First-principles data

clean Cu(111) surface, reaction Hf(NEtMe)4 → Hf(NEtMe)3* + NEtMe* (Hf(NEtMe)4 = tetrakis(ethylmethylamido)hafnium) at a full inhibitor layer of acetylacetone (enol) (bound by Hacac → C5H7O2* + ½ H2; 2.7 per nm²), 1.48 nm² periodic slab, gas held at 10 Pa by transition-state theory on r2SCAN+rVV10 (remark: not checked against measurements; a product has no bond to the surface, and might desorb; from a constrained structure, not a true saddle; includes a rearrangement of the surface; the inhibitors move aside, over an unknown barrier; the top may be a constrained point on the way into the layer; with estimated vibrations) -> log10 of the reverse rate constant in s⁻¹ at 250 °C -2.2
amorphous HfO2 surface with an OH density of 6.7 nm⁻², reaction Hf(NEtMe)4 → HfC12H32N4(H)* (in which the surface's O-H bond parts, with what it took from the surface in brackets; Hf(NEtMe)4 = tetrakis(ethylmethylamido)hafnium) at a full inhibitor layer of (dimethylamino)trimethylsilane (bound by SiMe3(NMe2) + H* → SiC3H9* + C2H7N; 2.5 per nm²), 1.19 nm² periodic slab, gas held at 10 Pa by transition-state theory on ωB97M-V//r2SCAN+rVV10 (remark: not checked against measurements; a product has no bond to the surface, and might desorb; an unconfirmed saddle; one patch of a glass that a learned potential made; with estimated vibrations) -> log10 of the reverse rate constant in s⁻¹ at 250 °C 12.7
non-crystalline Si3N4 with 4.3 surface NH2 and 4.3 surface NH per square nanometer, reaction N-H* + Mo(NMe2)4 → N-Mo(NMe2)3* + HNMe2 (Mo(NMe2)4 = tetrakis(dimethylamido)molybdenum) at a full inhibitor layer of acetic acid (bound by AcOH + NH2* → C2H3O2* + NH3; 4.3 per nm²), 1.16 nm² periodic slab, gas held at 10 Pa by transition-state theory on r2SCAN+rVV10 (remark: not checked against measurements; its edge-sharing tetrahedra may be unusually reactive; its electronic state is in doubt; one patch of a glass that a learned potential made; the slab has a lower form; with estimated vibrations) -> log10 of the reverse rate constant in s⁻¹ at 250 °C 8.7
bare W(110), reaction Zr(NMe2)4 → C8H23N4Zr* + H* (by C-H scission; Zr(NMe2)4 = tetrakis(dimethylamido)zirconium) at a full inhibitor layer of aniline (bound by aniline → C6H6N* + ½ H2; 2.0 per nm²), 1.48 nm² cell, gas at 10 Pa by transition-state theory on r2SCAN+rVV10 (remark: not checked against measurements; with estimated vibrations) -> log10 of the reverse rate constant in s⁻¹ at 250 °C 3.5, base-10 logarithm of the reactive sticking coefficient, 250 °C -5.3
clean Ru(0001) surface, reaction C2H3O2* + H2 → AcOH + H* at a full inhibitor layer of acetic acid (bound by AcOH → C2H3O2* + ½ H2; 7.6 per nm²), 1.57 nm² periodic slab, gas held at 10 Pa by transition-state theory on rev-vdW-DF2//r2SCAN+rVV10 (remark: r2SCAN+rVV10 missed its lab check on layers' densities and losses) -> log10 of the reverse rate constant in s⁻¹ at 250 °C 8.9, base-10 logarithm of the reactive sticking coefficient, 250 °C -16.6
bare Mo(110), reaction [C4H9S]* + InMe3 → Me* + [C4H9S]InMe2 (InMe3 = trimethylindium) at a full inhibitor layer of butanethiol (bound by BuSH → C4H9S* + ½ H2; 5.9 per nm²), 1.54 nm² cell, gas at 10 Pa by transition-state theory on rev-vdW-DF2//r2SCAN+rVV10 (remark: not checked against measurements; from a constrained structure, not a true saddle; other bonds change too; the top may be a constrained point on the way into the layer; with estimated vibrations) -> log10 of the reverse rate constant in s⁻¹ at 250 °C 0.8
clean (100)-oriented TiN surface, reaction ethanedithiol → C2H5S2* + H* (by S-H scission, on the surface's metal atoms; ethanedithiol = 1,2-ethanedithiol), 1.16 nm² periodic slab, gas held at 10 Pa by transition-state theory on optB88-vdW//r2SCAN+rVV10 (remark: r2SCAN+rVV10 missed its lab check on sticking probabilities; a structure isn't fully relaxed; with estimated vibrations) -> log10 of the reverse rate constant in s⁻¹ at 250 °C 4.4, base-10 logarithm of the reactive sticking coefficient, 250 °C -0.1